Simulation summary

Ba4OF6 [P42/nmc]
functional: DFT-r2SCAN
rms displacement at 298 K (Ba, c): 0.098 Å
rms displacement at 298 K (Ba, perpendicular to c): 0.098 Å
rms displacement at 298 K (O, c): 0.120 Å
rms displacement at 298 K (O, perpendicular to c): 0.103 Å
rms displacement at 298 K (F, c): 0.121 Å
rms displacement at 298 K (F, perpendicular to c): 0.124 Å

TmNbO4 [C2/c]
functional: DFT-r2SCAN
rms displacement at 298 K (O, a): 0.081 Å
rms displacement at 298 K (O, b): 0.079 Å
rms displacement at 298 K (O, c): 0.082 Å